Crystal	Space group	Case	Method	DOS within ~0.2 eV of EF [states/eV per atom]	Mean carrier speed at the Fermi energy [10⁵ m/s]	Electron spin polarization in an energy window around EF [%]	Maximum atom-resolved spin moment [μB]
Au1 Fe1 Pd2	No. 166	-	optPBE-vdW	0.697	4.649	-58.24	3.031
Heusler MnNi2Sb	-	ε_[001] = +2%, uniaxial	r2SCAN	0.477	4.934	-14.84	3.847